Simulation summary

## triclinic C19H16F4O (space group P-1, triclinic)
r2SCAN+rVV10 results
conduction-band effective mass: 7.40 m_0